RbBrCl2 in R-3m, No. 166, neutral Rb-site vacancy (VRb), 48-atom host supercell, chemical potentials taken from the elemental phases | r²SCAN | defect formation enthalpy ΔHf: 5.36 eV
Nb2VGa3F18 in P-1, No. 2 | PBEsol (remark: doubtful) | mh* (harmonic average over directions): 1.010 m₀
PdAu2Cu4Sn5 in P3m1, No. 156, neutral Pd-on-Cu antisite defect (PdCu) (site 3 of 4), 36-site supercell | HSE06 | DOS near EF (about ±0.4 eV): 0.348 states/eV per atom
LiAuS2 in C2/m, No. 12 | MS0 | calculated band-gap energy: 0.49 eV